Simulation summary

crystal & case & theory & remark & E$_B$ vs. free OH radical, positive if bound, constant charge 0 [eV] & binding energy (positive if bound) relative to a free OH radical (Fermi level at the VBM of Si0.75Ge0.25) [eV] & binding energy (positive if bound) relative to a free OH radical (Fermi level at mid-gap of Si0.75Ge0.25) [eV] & binding energy (positive if bound) relative to a free OH radical (Fermi level at the CBM of Si0.75Ge0.25) [eV] \\
\hline
Si dangling bond (backed by two Ge and one O) with added OH near the interface of HfO2/SiO2 on Si0.75Ge0.25(001) strained to Si & 0.4 Å into the Si0.75Ge0.25 from interface 4, the lower (001) face of Si0.75Ge0.25 against SiO2 & HISS & one site in one model; the site was built around H, so may be tight; a lower structure may be missing; not checked against measurements & 5.29 & 5.22 & 5.29 & 5.16 \\